Calculated properties

aluminum nitride (AlN), C-Zr pair (C_N–Zr_Al), charge -1, spin 1/2, about Cs symmetry, nucleus: Zr with 4 N at 2.09 to 2.78 Å and 1 C at 2.14 Å, part of the defect and with the most spin by HSE06 -> spin-up minus spin-down electron count in the atom's Voronoi cell 0.489 electrons, local s-channel spin population (PAW-sphere projection) 0.034 electrons, l = 1 component of the spin population in the atom's PAW sphere -0.002 electrons, d-orbital spin population in the atom's PAW sphere 0.333 electrons, atomic f spin population ρ_f (PAW sphere) 0.001 electrons
bare GaAs(110) surface, surface Ga atom (bonded to 3 As, and to O of the adsorbate; 0.5 Å below the adsorbate-free surface's top heavy atom) beside intact adsorbed iPrOH, coverage 0.74 per nm² by r2SCAN+rVV10 -> shortest Ga–As bond length 2.43 Å, maximum bond distance r_max(Ga–As) 2.45 Å, Ga(surface)-O(adsorbate) bond distance 2.06 Å
β-Si3N4(10-10) with 4.5 NH2 and 4.5 NH per nm², after replacing 1.5 NH2 per nm² by F, reaction NH2(surface) + HF(g) → F(surface) + NH3(g), 1.32 nm² cell by RPBE//r2SCAN+rVV10 (remark: not checked against measurements) -> ΔE_r averaged over coverage from 0 to this value -1.20 eV, ΔE_r averaged over the coverage interval starting at 0.8 nm⁻² and ending at this coverage -1.20 eV
GaN(0001) with 75% of the surface Ga atoms terminated by OH and 25% by H2O, etch step *Ga + *OH + HCl(g) + H2O(g) → *Ga-Cl + H2O(g) + H2O(g) (HCl turning OH into H2O, with H2O as the proton's relay), 1.05 nm² cell by transition-state theory on rev-vdW-DF2//r2SCAN+rVV10 (remark: not checked against measurements; a barrierless path may exist; the polar slab has an unscreened field; the products lie above the transition state; the saddle may be that of another motion; the surface is metastable, as it has a lower form) -> lg(k/s⁻¹) at 25 °C, reactant state an intermediate 2.6, lg(k/s⁻¹) at 250 °C, reactant state an intermediate 7.2, lg(k/s⁻¹) at 600 °C, reactant state an intermediate 9.6
monoclinic HfO2(010) sandwiched between W(110) electrodes, O vacancy (4.4 Å into the monoclinic HfO2(010) from the electrode's outer plane; nearest its centre are O at 2.0 Å, Hf at 2.3 Å and Hf at 2.4 Å) in a stack by PBEsol on r2SCAN geometries (remark: atoms' shifts narrowly missed their lab check; one small model of the interface; a lower structure may be missing) -> defect-induced O 1s XPS binding energy shift in the initial-state approximation for the one atom of the lower-valued of 2 types located 2.8 Å from the center of the defect 0.17 eV, defect-induced O 1s BE shift without final-state effects (one atom 2.8 Å from the defect center, higher signed value of the 2 site types there) 0.28 eV, defect-induced O 1s XPS binding energy shift in the initial-state approximation for the one atom of the lower-valued of 2 types located 3.0 Å from the center of the defect 0.05 eV, defect-induced O 1s BE shift without final-state effects (one atom 3.0 Å from the defect center, higher signed value of the 2 site types there) 0.16 eV, defect-induced O 1s XPS binding energy shift in the initial-state approximation for the one atom of the lower-valued of 2 types located 3.3 Å from the center of the defect 0.01 eV, defect-induced O 1s BE shift without final-state effects (one atom 3.3 Å from the defect center, higher signed value of the 2 site types there) 0.11 eV
4H-SiC (space group P63mc), Rh on Si's site, 4H polytype, charge 0, spin 1/2, on the hexagonal site of Si, about Cs symmetry, nucleus: C with 3 Si at 1.84 to 1.85 Å and 1 Rh at 2.06 Å, 2.06 Å from the atom with the most spin by r2SCAN on HSE06 geometries (remark: in a test radical the isotropic part was over 25% off the all-electron value) -> isotropic ¹³C hyperfine coupling constant 54.5 MHz, b(¹³C) (where A∥ = a + 2b) 18.0 MHz
thermal ALD of MoSi2 on Mo/Si-terminated tetragonal MoSi2(110) from MoOCl4, then SiHCl3, then H2, doses: 10 Pa for 2 s then 100 Pa for 10 s then 100 Pa for 10 s, with 5 s purges by a mean-field microkinetic model on optB88-vdW//rev-vdW-DF2 (worse than guessing on published processes) (remark: this model missed its lab check; some by-products' volatility is assumed; no growth of MoSi2, with solid MoO2 favoured; that may be false, as this functional puts deposition too far uphill) -> net per-cycle Mo growth at 200 °C 0.00 atoms/nm², net per-cycle Si growth at 200 °C 0.00 atoms/nm²
unsupported 6-cation-layer Hf0.5Zr0.5O2 (001) slab cleaved from the tetragonal P42/nmc phase, indexed on a 3.6 × 3.6 × 5.2 Å cell, Hf and Zr in alternate planes, with 4 H2O taken up on each face per 26 Å² cell by HSE06 on r2SCAN+rVV10 geometries (remark: not checked against measurements; it may have no barrier to the lower form; some molecules are loosely bound and turn easily; sensitive to the arrangement of H; only metastable; the k-mesh can miss a band edge) -> ionization potential (IP) at the face with the higher vacuum level 8.25 eV, ionization energy (IE) on the side with the lower vacuum energy 8.16 eV, electron affinity E_ea of the termination with the higher vacuum energy 2.32 eV, electron affinity of the surface with the lower vacuum level 2.23 eV
gas-phase reaction Hf(NMe2)(OMe)3 → Hf(NMe2)(OMe)2 + OMe by a collision-limit estimate on r2SCAN-D4//PBE0-D3(BJ) (remark: not checked against measurements) -> log10 k_∞ (s⁻¹), upper bound, 300 °C -23.5
amorphous oxide with a metal composition of In:Ga:Zn = 2:3:1, O atom (bonded to 2 Ga and 1 Zn; to 2 Ga without the defect; 2.48 Å from the defect) at an O vacancy with one H 4.2 Å away (charge -1; as H on metal; the missing O was bonded to 2 In and 2 Ga; the metals nearest to the vacant site are In at 1.6 Å, Zn at 1.8 Å, Ga at 1.9 Å, Ga at 3.1 Å and Ga at 3.6 Å) by r2SCAN (remark: such values missed their lab check; a learned potential made the glass; it may ionize in a larger cell; metals trap two of the electrons, and in HSE06 such forms are almost never as stable as charge +1) -> ¹⁷O NMR quadrupolar coupling parameter C_Q 5.04 MHz, quadrupolar asymmetry parameter η_Q 0.63
an extra Ir atom in amorphous silicon oxycarbide with 9% C and no H, charge +2, Fermi level at mid-gap, mean over cells' lowest sites by PBEsol on r2SCAN geometries (remark: not checked against measurements; the glass is a bond-switching model) -> dissolution energy relative to bulk Ir 5.97 eV, formation energy with μ_Ir set to the energy of an isolated Ir atom -2.41 eV
chromium disilicide (CrSi2) (space group P6222, hexagonal), C40 structure by RPBE -> unit cell dimension a 4.428 Å, lattice constant c 6.392 Å [measured: a = 4.42, c = 6.35 Å (C40)]
reaction CH3OH* → CH3* + OH* on Rh(111) precovered with 1.3 hfac per nm², 1.57 nm² cell, hfac: hexafluoroacetylacetonate by r2SCAN+rVV10//rev-vdW-DF2 (remark: the same calculation in rev-vdW-DF2 missed its lab check on clean surfaces' barriers; the barrier may be too high, as the path starts above the reactants' lowest state; the slab's lower magnetic state isn't used; the clean surface's cell may differ in width) -> E_TS(covered) − E_TS(clean), both relative to the gas phase -0.17 eV
dihafnium silicide (Hf2Si) (space group I4/mcm, tetragonal), N-vacancy pair (N_i–V_Hf) by LAK + defect scattering theory (remark: not checked against measurements) -> direction-averaged residual resistivity per atomic percent in the dilute limit 87.9 μΩ cm per at.%
α-cristobalite SiO2(101) surface with 4.9 single silanol groups per nm², band of the C-C stretch of CH bonded to two C and Ru (mixed with the bend of CH bonded to two C and Ru; the lower in wavenumber of 2 such; 2 modes per cell) at the reacting site before the step O-Ru(EtCp)* + N2H4 → O-Ru(NHNH2)* + EtCpH (earlier: Ru(EtCp)(dmpd) binds at O-H and loses dmpd as Hdmpd; dmpd = 2,4-dimethylpentadienyl), 1.6 nm² cell by r2SCAN+rVV10 (remark: not checked against measurements) -> infrared intensity per cell for polarization perpendicular to the surface 0.8 km/mol
Si2N2O (space group Cmc21), Mn on Si's site, charge -2, spin 5/2, about C1 symmetry, nucleus: Si with 1 O at 1.64 Å and 3 N at 1.64 to 1.75 Å, 3.0 Å from the atom with the most spin by r2SCAN on HSE06 geometries (remark: the isotropic part lacks core polarization) -> isotropic ²⁹Si hyperfine parameter A_iso -4.31 MHz, ²⁹Si anisotropic HFCC A_aniso (A∥ = A_iso + 2A_aniso) -0.52 MHz
junction between the nitrogen-terminated (111) face of rock-salt TaN and the (111) face of face-centered cubic iridium, listed from the bottom up, matched at 3:4 surface cells, strained by up to 0.5%, each crystal's close-packed rows turned from the last one's by 30° by PBEsol + Landauer transport (remark: the same calculation in r2SCAN missed its lab check on sharp joins of pure metals; an idealized interface; a layer is distorted or partly rebuilt) -> specific resistance 6.90 fΩ m², mean electron reflection probability 1 − ⟨T⟩, incident from the bottom TaN lead 92.0 %, mean electron reflection probability for incidence from the upper Ir 93.0 %, Landauer conductance per unit area 0.1341 ×10¹⁵ S/m²
CoSi2(001)/Pca2_1-Hf0.5Zr0.5O2(001)/CoSi2(001) junction in short circuit with Si termination of both electrodes, 8 cation planes thick, ordered alloy, fluorite-type CoSi2 strained to fit the film, abrupt single-domain model, polarization counted from cubic fluorite, with 1/2 N added for each outermost cation at its top interface, polarized away from the top interface by r2SCAN+rVV10 (remark: not checked against measurements; the electrode is strained by up to 5.1%) -> E_z in the film (+z along the out-of-plane polarization) 1.9 MV/cm
amorphous Ga-Zn mixed oxide with a molar Ga-to-Zn ratio of 2:1, O atom (bonded to 1 Ga and 2 Zn; 3.90 Å from the defect) at an O vacancy holding one H (charge -1; as H on metal; the missing O was bonded to 2 Ga and 2 Zn; nearest metals Ga at 1.8 Å, Zn at 2.1 Å, Zn at 2.1 Å, Ga at 2.4 Å and Ga at 3.3 Å) by HSE06 on r2SCAN geometries (remark: such values missed their lab check; a learned potential made the glass; metals trap two of the electrons; includes a lasting rearrangement of the glass) -> ¹⁷O NMR quadrupolar coupling parameter C_Q -4.64 MHz
*N2H4 → *NH2NH + *H on Ru(0001) predosed with fluorine to 11.8 atoms nm⁻², 1.02 nm² cell by harmonic transition-state theory on optB88-vdW//rev-vdW-DF2 (remark: the same calculation in rev-vdW-DF2 missed its lab check on clean surfaces' barriers; the barrier may be too high, as the path starts above the reactants' lowest state; any barrier to entering the layer is left out) -> decadic logarithm of the reactive sticking coefficient at 300 °C in the absence of blocking by the layer 0.0
thermal ALD of NiAl on Al-terminated NiAl(100) from Ni(Me-amd)2, then AlH3(N(CH3)3), doses: 10 Pa for 2 s then 100 Pa for 10 s, with 5 s purges, Me-amd: N,N'-dimethylacetamidinate by a mean-field microkinetic model on optB88-vdW//rev-vdW-DF2 (worse than guessing on published processes) (remark: this model missed its lab check; growth from the precursor alone may be false; the precursor already loosens a ligand as it lands; the model has no sink for the precursor's carbon, so any that stays limits growth; saturation is unsure, as dense layers rebuild the surface; the cycles deposit an excess of the co-reactant's metal, off the film's composition, with solid AlN favoured; the amount may depend on the film's assumed reach; the co-reactant alone keeps depositing its own metal; not yet steady) -> net per-cycle Al growth at 400 °C 350000 atoms/nm², net per-cycle Ni growth at 400 °C 26 atoms/nm²
amorphous InGaZnO4 (cooled at 3 K/ps), O atom (bonded to 2 Ga and 1 Zn; 3.39 Å from the defect) at interstitial H (charge +1; as a hydroxyl; nearest metals Ga at 2.2 Å, Zn at 2.4 Å, Zn at 2.4 Å, Zn at 2.5 Å and In at 2.7 Å) by LAK on r2SCAN geometries (remark: such values missed their lab check; a learned potential made the glass) -> ¹⁷O NMR quadrupolar coupling parameter C_Q 4.71 MHz
[As(C2O4)2(OH)2]⁻(aq), octahedral, singlet, ligand bound by 4 carboxyl O; ligand, in any protonation state: oxalate by B3LYP-D4/C-PCM with no outer waters -> bond distance from arsenic to the nearest carboxyl oxygen of the ligand 1.889 Å, maximum As–O(carboxyl) bond distance 1.927 Å, arsenic–hydroxide bond length 1.773 Å
amorphous oxide with a metal composition of In:Ga:Zn = 1:4:1, In atom (bonded to 5 O; to 6 O without the defect; 2.68 Å from the defect) at interstitial H (charge -1; as H on metal; nearest metals In at 1.7 Å, Ga at 2.6 Å, In at 2.7 Å, Ga at 2.8 Å and Zn at 2.8 Å) by LAK on r2SCAN geometries (remark: such values missed their lab check, which had only other elements; a learned potential made the glass; usually not the lowest form at this charge) -> QCC C_Q for In-115 -113 MHz